Computed values

We ran HSE06 hybrid DFT on C6Cr23 (space group Fm-3m) and found that its DOS within ~0.4 eV of EF is 0.498 states/eV per atom.

When zirconium on the niobium site (15-fold site) in AlNb5Sn2 (space group C2/c) (1 in 20) is calculated with v2-sregTM (remark: doubtful: the cells may differ in a second way, such as a distortion that only some of them made, so their differences needn't come from the stated change), the DOS within ~0.4 eV of EF is 0.630 states/eV per atom.

We ran DFT-LDA on Ga substituting for In in MgAgCuIn (space group F-43m) (1 in 8) and found that its DOS within ~0.4 eV of EF is 0.229 states/eV per atom.

When ordered Zr1.5Ti1.5TaN (space group Fmmm) is calculated with r2SCAN meta-GGA, the DOS within ~0.4 eV of EF is 0.721 states/eV per atom.

We ran HSE06 hybrid DFT on Sc substituting for Mg in AlB2-type MgB2 (space group P6/mmm) (1 in 24) and found that its DOS within ~0.4 eV of EF is 0.177 states/eV per atom.

When tin on the thallium site in Li3Tl (space group Fm-3m) (1 in 8) is calculated with r2SCAN+SOC, the DOS within ~0.4 eV of EF is 0.364 states/eV per atom.

We ran HISS on the neutral ruthenium self-interstitial in CoRuSi2Ta2 (space group R-3m) (24-atom cell) and found that its DOS within ~0.4 eV of EF is 0.227 states/eV per atom.

We ran HSE06 hybrid DFT on a neutral phosphorus vacancy in AuPSr (space group I-4m2) (30-atom cell) and found that its DOS within ~0.4 eV of EF is 0.179 states/eV per atom.

When BaGa6Mg2 (space group Immm) is calculated with DFT-LDA, the DOS within ~0.4 eV of EF is 0.328 states/eV per atom.

We ran r2SCAN+SOC on Sb substituting for Nb in A15 Nb3Sn (space group Pm-3n) (1 in 24) and found that its DOS within ~0.4 eV of EF is 0.855 states/eV per atom.

We ran DFT-LDA on bismuth on the tin site in CuPtSn2Zn3 (space group P6_3/mmc) (1 in 12) and found that its DOS within ~0.4 eV of EF is 0.275 states/eV per atom.

We ran TM on Ge2MoZr2 (space group P4/mbm) and found that its DOS within ~0.4 eV of EF is 0.374 states/eV per atom.